{"compound": "P21/c Sr2B2O5(101) on P3221 SiO2(10-10)", "method": "r2SCAN+rVV10", "shortest nearest-neighbour distance across the interface [Å]": 1.62, "interfacial dipole shift [eV]": -4.48}
{"compound": "VN(100) deposited on cubic CdS(100)", "method": "r2SCAN+rVV10", "shortest nearest-neighbour distance across the interface [Å]": 2.31, "interfacial dipole shift [eV]": -0.302}
{"compound": "Ti(0001) deposited on AgAlO2(11-20)", "method": "r2SCAN+rVV10", "shortest nearest-neighbour distance across the interface [Å]": 1.92, "interfacial dipole shift [eV]": 0.921}
{"compound": "PtTe(0001) deposited on NdNbO4(110), lattice match 2", "method": "r2SCAN+rVV10", "shortest nearest-neighbour distance across the interface [Å]": 3.13, "interfacial dipole shift [eV]": 0.286}
{"compound": "Li(111) deposited on Sc2C(0001)", "method": "r2SCAN+rVV10", "shortest nearest-neighbour distance across the interface [Å]": 2.89, "work function of Li minus that of Sc2C [eV]": -1.30}
{"compound": "YMg(100) deposited on Sr2TiO4(001)", "method": "r2SCAN+rVV10", "shortest nearest-neighbour distance across the interface [Å]": 2.16, "interfacial dipole shift [eV]": 1.76}
{"compound": "Nb2AlC(0001) deposited on Ge2As2Te5(0001)", "method": "r2SCAN+rVV10", "shortest nearest-neighbour distance across the interface [Å]": 2.70, "interfacial dipole shift [eV]": 0.458}
{"compound": "W5Si3(110) deposited on InGaAs2(100) [zincblende (110)]", "method": "r2SCAN+rVV10", "shortest nearest-neighbour distance across the interface [Å]": 2.44, "interfacial dipole shift [eV]": 0.322}